HSE06 run on monoclinic ZrO2, Y substitutional on Zr complexed with a Cl substitutional on O, charge +1, spin 1/2, on the O site with 3 Zr at a mean 2.09 Å, about C1 symmetry, nucleus: Zr with 7 O at 2.04 to 2.28 Å, 2.21 Å from the atom with the most spin (remark: this charge is never the stable one) finished: CQ(⁹¹Zr) = 22.8 MHz, electric field gradient asymmetry parameter = 0.30, Voronoi atomic spin population ρ = -0.012 electrons, s contribution to the site's PAW-sphere spin magnetisation = -0.001 electrons, net p-electron spin within the atom's projector augmented-wave sphere = -0.001 electrons, d contribution to the site's PAW-sphere spin magnetisation = -0.009 electrons
DD-PBE0 on HSE06 geometries run on Hf1 O4 Zr1 (Pc), Ti substitutional on Hf complexed with an Al substitutional on Zr, polar orthorhombic phase, Hf and Zr in alternate (001) planes, charge 0, spin 1/2, about C1 symmetry, nucleus: Zr with 7 O at 2.03 to 2.30 Å, 3.69 Å from the atom with the most spin (remark: a lower, rearranged state exists; the sign means little, as η is near 1) finished: CQ(⁹¹Zr) = 20.3 MHz